Calculated properties

Task: estimate the ωB97X-D3(BJ) result for gaseous ZnCl(NSi2H6)⁺ (doublet, cation of: chloro(disilylamido)zinc).
Answer: Hirshfeld charge on the Zn atom 0.68 e, Hirshfeld charge on the Cl atom -0.19 e, Hirshfeld charge on the disilylamido ligand 0.51 e, Hirshfeld spin population on the Zn atom 0.04, Hirshfeld spin population on the Cl atom 0.01 and Hirshfeld spin population on the disilylamido ligand 0.96